Simulation summary

V_Al near the interfaces of SiO2 on polar-terminated Al0.25Ga0.75N, 0.6 Å into the Al0.25Ga0.75N from interface 1, the metal face, (0001), of Al0.25Ga0.75N against SiO2, at a site bonded to 3 N + 1 O by hybrid DFT (HSE06) (remark: one site in one model; the defect moves or rebonds away from this site; includes a wider rearrangement of the stack; not converged with the cell's size; this method missed its lab check; includes rebonding) → optical (vertical) defect level for charge +3 → +2, referenced to the valence band edge of Al0.25Ga0.75N 3.13 eV, ionic relaxation energy in charge state +2 after a vertical transition from charge state +3 1.97 eV, optical (vertical) defect level for charge +2 → +3, referenced to the valence band edge of Al0.25Ga0.75N -0.47 eV, ionic relaxation energy in charge state +3 after a vertical transition from charge state +2 1.63 eV, ΔQ = (Σ m_i ΔR_i²)^½ between charge states +3 and +2 6.3 amu^½ Å
V_N near the interfaces of Si3N4 on polar-terminated Al0.25Ga0.75N, depth 1.4 Å into Al0.25Ga0.75N from interface 1 (metal-face Al0.25Ga0.75N(0001)/Si3N4 interface), bonded to 4 Ga by hybrid DFT (HSE06) (remark: one site in one model; a metastable level; this method missed its lab check) → optical (vertical) defect level for charge +2 → +1, referenced to the valence band edge of Al0.25Ga0.75N 1.57 eV, ionic relaxation energy in charge state +1 after a vertical transition from charge state +2 1.02 eV, ΔQ = (Σ m_i ΔR_i²)^½ between charge states +2 and +1 3.6 amu^½ Å